Calculated properties

tetragonal Zr2AgAl [I4/mmm], (100)-oriented surface, t_film = 4.3 Å
functional: r²SCAN
DOS within ~0.2 eV of EF: 1.690 states/eV per atom

orthorhombic Zr3AlO [Cmcm]
functional: PET-OMat-S (machine-learned potential)
G_Hill: 78.95 GPa
Young's modulus E in the Hill approximation: 196.4 GPa
Poisson's ratio (Voigt–Reuss–Hill average): 0.244
polycrystalline P-wave velocity: 6.202 km s⁻¹
transverse wave speed cT in a polycrystalline solid: 3.609 km s⁻¹
Debye temperature from elastic constants: 460.5 K

tetragonal Zr3Ti2Ag [P4/mmm]
functional: HSE12
calculated E_gap: 0.0 eV

monoclinic Ti5Pt5Ge3Si2 [Cm], Pb atom occupying a Si lattice site (site 2 of 2), on 1 of 6 sublattice sites
functional: HSE
calculated largest energy gap near the Fermi level: 1.639 eV
calculated ε(lowest unoccupied) − ε(highest occupied): 1.639 eV

tetragonal Na2AgAsS4 [I-4], (100)-oriented surface, t_film = 7.0 Å
functional: DFT-LDA
CBM depth below vacuum: 4.3 eV

CaSO4 [P6422], Y substituting for Ca, 1 in 6
functional: B1WC
calculated largest energy gap near the Fermi level: 6.380 eV
calculated ε(lowest unoccupied) − ε(highest occupied): 0.842 eV
total spin magnetic moment of the cell: 1 μB
largest on-site spin moment: 0.563 μB

PtAu3, (110) film, about 8 Å thick ({100} on the underlying cubic axes), with Fe for the outermost Au
functional: GGA-PBEsol
average nearest-neighbor distance: 2.603 Å
vertical height h between the lowest and highest atoms: 5.744 Å
minimum distance d_min from a substitution site to any atom in the rest of the slab: 2.532 Å

tetragonal CsLiCdTe2 [I-4m2]
functional: r²SCAN+SOC
calculated minimum vertical band gap: 1.822 eV

tetragonal MnPtCu2 [I4/mmm], (100)-oriented surface, t_film = 5.5 Å
functional: HSE
net magnetization: 1.2 μ_B/atom

trigonal PuTa2Rh9 [P-3m1]
functional: HSE
net magnetization: 0.4 μ_B/atom

hexagonal Nb2Cu3Al [P6_3/mmc], (10-10)-oriented surface, t_film = 12.8 Å
functional: HSE
remark: doubtful
near-EF spin polarization: -26.95 %

orthorhombic SrCuO2 [Cmmm]
functional: GAM
DOS within ~0.4 eV of EF: 0.325 states/eV per atom